Simulation summary

MgK₄Sb₂ in R3̄m was studied in r2SCAN+rVV10, where its heat of formation equals -0.53 eV per atom.
ZnCa₂H₂ in I4/mmm was studied in r2SCAN+rVV10, where its heat of formation equals -0.43 eV per atom.
Within optB86b-vdW, CaHI in P4/nmm is found to have a heat of formation of -1.21 eV per atom.
LiMg2AlTe4 in I-4 was studied in r2SCAN+rVV10, where its heat of formation equals -0.92 eV per atom.
LiLu(CN2)2 in C2/m was studied in r2SCAN, where its heat of formation equals -0.86 eV per atom.
Within r2SCAN+rVV10, La₅Ge₃ in P6₃/mcm is found to have a heat of formation of -0.82 eV per atom.
ArHfCl₃ in P6₃/mmc was studied in r2SCAN+rVV10, where its heat of formation equals -1.64 eV per atom.
Zn₃Li₄O₅ in C2 was studied in r2SCAN, where its heat of formation equals -1.79 eV per atom.
Within r2SCAN, In₅RhCa in P4/mmm is found to have a heat of formation of -0.47 eV per atom.
Cr₂AgLi₃O₈ in P4̄ was studied in r2SCAN, where its heat of formation equals -1.85 eV per atom.
Y2Sc4TlPbC2 in I4/mmm was studied in r2SCAN, where its heat of formation equals -0.73 eV per atom.
NbCoTe₂ in Cmce was studied in r2SCAN+rVV10, where its heat of formation equals -0.37 eV per atom.
Within r2SCAN+rVV10, SnNiMg₂ in Fm3̄m is found to have a heat of formation of 0.01 eV per atom.
Within LDA, Re₃VZr₂ in R3̄m is found to have a heat of formation of -0.36 eV per atom.
Within r2SCAN, YCu2Ge2 in I4/mmm is found to have a heat of formation of -0.55 eV per atom.
Within r2SCAN, AlAuMg in F4̄3m is found to have a heat of formation of -0.46 eV per atom.
Ga₂LiSbSe₂ in I4̄m2 was studied in r2SCAN+rVV10, where its heat of formation equals -0.70 eV per atom.
FeB-type HfB was studied in r2SCAN+rVV10, where its heat of formation equals -0.81 eV per atom. In the lab, HfB (phase not stated) shows a formation enthalpy of -47 kcal/mol (298 K).
Ag₅RbSe₃ in P4/nbm was studied in r2SCAN+rVV10, where its heat of formation equals -0.38 eV per atom.
Within r2SCAN+rVV10, KNaLuF5 in Ama2 is found to have a heat of formation of -3.70 eV per atom.
Within r2SCAN+rVV10, HgLi₂Br₂ in I4/mmm is found to have a heat of formation of -1.30 eV per atom.
Ca₂OF₂ in P3̄m1 was studied in r2SCAN, where its heat of formation equals -3.77 eV per atom.
Within r2SCAN, MnSr₂Si₂O₇ melilite is found to have a heat of formation of -3.05 eV per atom.
K2Te3 in Immm was studied in r2SCAN+rVV10, where its heat of formation equals -0.85 eV per atom.
Within r2SCAN, TcMg₂LiN₄ in I4̄2m is found to have a heat of formation of -0.68 eV per atom.
WLi₃O₃N in I4̄3m was studied in r2SCAN, where its heat of formation equals -1.97 eV per atom.
WSnO₄ in I4₁/a was studied in r2SCAN+rVV10, where its heat of formation equals -1.98 eV per atom. In experiments on WSnO4 (phase not stated), the formation enthalpy is -1163 kJ/mol, or -2.009 eV/atom (298 K).
Bi₄In₄Cs₃ in I4/mmm was studied in PBE, where its heat of formation equals -0.30 eV per atom.
Within r2SCAN, Os₂CaAs₂ in I4/mmm is found to have a heat of formation of -0.37 eV per atom.
Na12Sn2Te3 in P-3m1 was studied in r2SCAN, where its heat of formation equals -0.66 eV per atom.
rocksalt ZnO was studied in PBEsol, where its heat of formation equals -1.36 eV per atom. As measured, ZnO (zincite, P63mc) has a formation enthalpy of -348.28 kJ/mol (298 K).
In₃Se₄ in R3̄m was studied in r2SCAN+rVV10, where its heat of formation equals -0.66 eV per atom.